DFT results

At the BEEF-vdW on rev-vdW-DF2 geometries level, an ordered monolayer of the thiol C8H18S (R-SH → RS* + ½ H2, R = octyl) on unpassivated (001) face of β-Mo₂N (5.54 molecules per nm², 1 per cell) (remark: not checked against measurements; r2SCAN+rVV10's magnetism here may be an artefact; the uncoated surface has a lower, rebuilt form) shows a ΔE_rxn per molecule (vs uncoated surface + gas, negative if favourable) of -2.02 eV.

At the DFT-PBEsol level, the band of the antisymmetric deformation of CH3 bonded to Si (mixed with the umbrella of CH3 bonded to N; 6 modes per cell) at the reacting site after the step SiMe3(NMe2) → SiMe3* + NMe2* on bare p(2x2) Ge(100) slab with buckled Ge–Ge dimers (1.3 nm² cell) (remark: the product may have lower forms) shows an intensity-weighted mean harmonic frequency of 1370 1/cm.

At the rev-vdW-DF2 level, the HfSSe-on-HfS₂ bilayer, AbC AbC stacked, with the HfSSe layer ordered Se-Hf-S upward (sites lettered from the bottom, anions in capitals, strained to a common lattice) (remark: not checked against measurements) shows an Ev vs. top-surface vacuum level of -5.855 eV and a CBM energy referenced to the top-surface vacuum level of -5.330 eV.

According to RPBE//r2SCAN+rVV10, the etch step F(g) → F (on its neighbour Ge), with none of the surface's bonds parted, though Ge-Ge is stretched to 3.0 Å (the first reaction of F• near the Si-Ge back bond of (*Ge)2(*GeF)SiF) on Si₀.₅Ge₀.₅(100) 2×1 with a single F bonded to each dimer atom (near the site: one Ge atom starts bonded to Si at 2.38, Ge at 2.44, Ge at 2.45, Ge at 2.45 Å, 1.22 nm² cell) (remark: not checked against measurements; its electronic state is in doubt; one random arrangement of the alloy) has a reaction energy relative to the separated reactants of -2.77 eV.

According to rev-vdW-DF2, the band of the Mo-O stretch of O bonded to Mo (one mode per cell) at the reacting site after the step O-MoOCl3* + H2S → O-MoOCl2(SH)* + HCl (earlier: MoOCl4 binds at O-H and loses Cl as HCl) on Q³ α-cristobalite SiO₂(101) surface (4.9 SiOH nm⁻²) (1.6 nm² cell) (remark: not checked against measurements; the product may have lower forms) has an IR intensity per cell from the dynamic dipole normal to the surface of 4.7 km/mol.

According to DFT-HSE06, interstitial Si near the interface of SiO2 on Si3N4 (1.8 Å into the amorphous SiO2 from interface 1, bonded to 1 N + 2 O + 1 Si at charge +2, bonded to 2 O + 2 Si at charge 0, Fermi level at the VBM of amorphous Si3N4, against Si) (remark: one site in one model; includes a wider rearrangement of the stack; the defect moves or rebonds away from this site; not checked against measurements) has an E_f (q = 0) of 2.01 eV.

At the optB88-vdW//rev-vdW-DF2 level, Al(C₂H₅)₃* dissociation to Al(C₂H₅)₂* and C₂H₅* on Al–Co-terminated CoAl(110) with an adlayer of 14.3 Al atoms nm⁻² (0.91 nm² cell) (remark: the same calculation in rev-vdW-DF2 missed its lab check on clean surfaces' barriers; an adsorbed state may be short-lived; it may split as it lands; the saddle has no imaginary mode on a rigid slab) shows an activation energy (Ea) relative to the adsorbed reactant state of 0.01 eV.

According to LAK on r2SCAN geometries, a Ga atom (bonded to 4 O at 1.81 to 1.86 Å) (the higher in coupling of 2 such) in amorphous Ga-Zn-O with Ga:Zn = 2:1 (defect-free, quenched sample 5) (remark: such values missed their lab check; a learned potential made the glass) has a gallium-71 quadrupolar coupling C_Q of 10.8 MHz.

According to DFT-r2SCAN, Hf on Al's site next to Zn on Al's site in wurtzite AlN (P63mc) (in its lowest form at each charge) (remark: not checked against measurements) has a P_min (q = -1, EF at VBM), lowest principal value of the elastic dipole tensor Pij (P > 0 for expansion) of 8.7 eV, a second-largest principal value of the elastic dipole tensor Pij at q = -1 with the Fermi level at the valence band edge (positive sign for expansion) of 21.7 eV and a maximum eigenvalue of the elastic dipole tensor Pij for q = -1 and EF = E_VBM (positive = expansive) of 22.0 eV.

According to ωB97X-D3(BJ), the product-side complex on the gas-phase silylation pathway from HfF₄ + Si₂Cl₆ to Hf(SiCl₃)F₃ + SiCl₃F (singlet) has a Si–F distance (bond formed in the reaction) of 1.62 angstrom and a Si-F Mayer bond order (bond formed by the reaction) of 0.94.

According to DFT-r2SCAN, an O atom (bonded to 2 Ga and 1 Zn; 2.91 Å from the defect) at interstitial H (charge -1; as H on metal; nearest metals Zn at 1.7 Å, Zn at 1.7 Å, Zn at 3.2 Å, Ga at 3.3 Å and Ga at 3.3 Å) in amorphous Ga-Zn oxide (Ga:Zn = 1:1) (remark: such values missed their lab check; a learned potential made the glass; usually not the lowest form at this charge) has a ¹⁷O QCC (C_Q) of 6.13 MHz and an asymmetry ηQ of the quadrupole coupling tensor of 0.42.

According to DFT-r2SCAN, an O atom (bonded to 1 In and 2 Ga; to 1 In, 1 Ga and 1 Zn without the defect; 2.75 Å from the defect) at an O vacancy with one H 2.5 Å away (charge -1; as H on metal; the missing O was bonded to 1 In and 2 Zn; the metals nearest to the vacant site are Zn at 1.2 Å, In at 1.9 Å, Zn at 2.8 Å, Ga at 3.1 Å and Ga at 3.4 Å) in low-density amorphous structure of InGaZnO₄ at 5.24 grams per cubic centimetre (remark: such values missed their lab check; a learned potential made the glass; metals trap two of the electrons, and in HSE06 such forms are almost never as stable as charge +1) has a ¹⁷O QCC (C_Q) of 3.89 MHz and an asymmetry ηQ of the quadrupole coupling tensor of 0.72.